DFT results

Ge7 N10 Ra1 (Pc) by DFT (r2SCAN) -> density 5.78 g/cm³, energy above the convex hull of competing phases 21 meV atom⁻¹, cohesive energy of the solid 4.54 eV/atom
Cl2 Mg3 O10 Se4 (C2/m) by r2SCAN+U -> density 3.58 g/cm³, energy above the convex hull of competing phases 5 meV atom⁻¹
K2 P2 Sn1 (Ibam) by r2SCAN+rVV10 -> density 2.79 g/cm³, energy above the convex hull of competing phases 38 meV atom⁻¹, cohesive energy of the solid 2.95 eV/atom
Ge1 La1 (Cmcm) by DFT (r2SCAN) -> density 6.50 g/cm³, energy above the convex hull of competing phases 11 meV atom⁻¹, cohesive energy of the solid 4.84 eV/atom, N(E_F) 0.55 per eV per atom
Ba1 Bi1 F1 Se2 (P4/nmm) by optB86b-vdW -> density 6.43 g/cm³, energy above the convex hull of competing phases 31 meV atom⁻¹
Ba1 Cu2 La2 O6 (I4/mmm) by r2SCAN+U -> density 6.84 g/cm³, energy above the convex hull of competing phases 21 meV atom⁻¹
Br8 Cu1 Mn3 (C2/m) by r2SCAN+U+rVV10 -> density 4.57 g/cm³, energy above the convex hull of competing phases 18 meV atom⁻¹
Ge1 N2 Y3 (P6_3/mmc) by DFT (r2SCAN) -> density 5.76 g/cm³, energy above the convex hull of competing phases 106 meV atom⁻¹, cohesive energy of the solid 5.83 eV/atom, N(E_F) 0.17 per eV per atom
Ga2 Ge1 Na2 (Cmcm) by DFT (r2SCAN) -> density 3.66 g/cm³, energy above the convex hull of competing phases 81 meV atom⁻¹, cohesive energy of the solid 2.48 eV/atom, N(E_F) 0.33 per eV per atom
Sn1 Sr1 Zn1 (P6_3/mmc) by DFT (r2SCAN) -> density 5.33 g/cm³, energy above the convex hull of competing phases -47 meV atom⁻¹, cohesive energy of the solid 2.80 eV/atom, N(E_F) 0.13 per eV per atom
Al1 Co2 Hf1 (Fm-3m) by DFT (r2SCAN) -> density 9.83 g/cm³, energy above the convex hull of competing phases -71 meV atom⁻¹, cohesive energy of the solid 5.42 eV/atom, N(E_F) 0.23 per eV per atom
SrCaMgP2 (Cmc21) by r2SCAN+rVV10 -> density 2.89 g/cm³, energy above the convex hull of competing phases -20 meV atom⁻¹, cohesive energy of the solid 3.89 eV/atom